First-principles data

Q: What does PBEsol give for NbYO4 (space group P-4m2)?
A: The direction-averaged hole mass m_h (harmonic mean) is 1.414 m_e.

Task: estimate the r2SCAN result for MoBaS4 (space group I4_1/a) (-3% uniaxial strain along [001]).
Answer: direction-averaged hole mass m_h (harmonic mean) 1.328 m_e, strain energy E_s 2.595 meV per atom and uniaxial stress (tension positive) -0.918 GPa

Task: estimate the LDA result for spinel Y2CdS4 (space group Fd-3m) (at 1.5 GPa).
Answer: direction-averaged hole mass m_h (harmonic mean) 0.469 m_e

Q: What does PBE give for Ba2TiSnO6 (space group Pmm2) (remark: doubtful)?
A: The direction-averaged hole mass m_h (harmonic mean) is 1.143 m_e.

Q: What does GLLB-SC give for Sc4ZnMgO8 (space group F-43m) (+1.2% uniaxial strain along [001]) (remark: doubtful)?
A: The direction-averaged hole mass m_h (harmonic mean) is 1.283 m_e.

Q: What does PBE give for InGa3N4 (space group Amm2)?
A: The direction-averaged hole mass m_h (harmonic mean) is 0.234 m_e.

Task: estimate the PBE+D3(BJ) result for Mo2W2S3Se5 (space group P3m1) (+1.5% biaxial strain in the (0001) plane, other dimensions held).
Answer: direction-averaged hole mass m_h (harmonic mean) 0.936 m_e, strain energy E_s 6.281 meV per atom and direction-averaged in-plane stress σ_ip (positive for tension) 3.649 GPa

Q: What does PBEsol+D3(BJ) give for elpasolite AgCs2SbCl6 (+2% biaxial strain in the (110) plane)?
A: The direction-averaged hole mass m_h (harmonic mean) is 0.337 m_e, the strain energy E_s is 2.857 meV per atom and the direction-averaged in-plane stress σ_ip (positive for tension) is 0.921 GPa.

Q: What does GLLB-SC give for GaYInScN4 (space group P2/m) (+1.6% uniaxial strain along [100], other dimensions held)?
A: The direction-averaged hole mass m_h (harmonic mean) is 0.630 m_e.

Q: What does PBE+D3(BJ) give for In3GaSe2S2 (space group R3m) (+2% biaxial strain in the (0001) plane) (remark: doubtful)?
A: The direction-averaged hole mass m_h (harmonic mean) is 0.320 m_e.

Q: What does PBE give for TiAl2BaO6 (space group R32)?
A: The direction-averaged hole mass m_h (harmonic mean) is 1.040 m_e.

Q: What does PBE give for Li2TaNbO6 (space group R3)?
A: The direction-averaged hole mass m_h (harmonic mean) is 1.905 m_e.

Q: What does MS2 give for wurtzite Si0.5Ge0.5 (space group P6_3mc)?
A: The direction-averaged hole mass m_h (harmonic mean) is 0.217 m_e.

Q: What does SCAN give for ordered Cd0.2Mg0.8O (space group I-4m2) (-2.4% biaxial strain in the (001) plane) (remark: doubtful)?
A: The direction-averaged hole mass m_h (harmonic mean) is 1.562 m_e.

Q: What does LAK give for TaSbO5 (space group I4mm) (at 5 GPa) (remark: doubtful)?
A: The direction-averaged hole mass m_h (harmonic mean) is 1.476 m_e.

Q: What does PBEsol give for YGaAlN3 (space group P3m1) (remark: doubtful)?
A: The direction-averaged hole mass m_h (harmonic mean) is 1.028 m_e.

Q: What does LDA give for ordered AlP0.5Sb0.5 (space group R3m) (remark: doubtful: the gap is so narrow that the bands may be inverted)?
A: The direction-averaged hole mass m_h (harmonic mean) is 0.204 m_e.

Q: What does vdW-DF give for SrAl2TiO6 (space group R32) (at 3 GPa)?
A: The direction-averaged hole mass m_h (harmonic mean) is 1.391 m_e.

Q: What does r2SCAN+rVV10 give for Nb2MgLi2O7 (space group I4/mmm) (remark: doubtful)?
A: The direction-averaged hole mass m_h (harmonic mean) is 2.005 m_e.

Task: estimate the SCAN result for In2GaAlO6 (space group P-6m2) (+0.8% uniaxial strain along [0001]) (remark: doubtful).
Answer: direction-averaged hole mass m_h (harmonic mean) 2.071 m_e

Task: estimate the LAK result for TiSnPb2O6 (space group R3m).
Answer: direction-averaged hole mass m_h (harmonic mean) 0.903 m_e

Q: What does PBE give for Li2CuTeS3I (space group Cm) (-1% biaxial strain in the (010) plane) (remark: doubtful)?
A: The direction-averaged hole mass m_h (harmonic mean) is 0.806 m_e and the direction-averaged in-plane stress σ_ip (positive for tension) is -0.685 GPa.

Task: estimate the mBJ result for Hf3Si3N8 (space group R3).
Answer: direction-averaged hole mass m_h (harmonic mean) 2.041 m_e

Task: estimate the GFN1-xTB (tight binding) result for wurtzite BP (-0.5% biaxial strain in the (0001) plane).
Answer: direction-averaged hole mass m_h (harmonic mean) 0.297 m_e, strain energy E_s 0.810 meV per atom and direction-averaged in-plane stress σ_ip (positive for tension) -2.172 GPa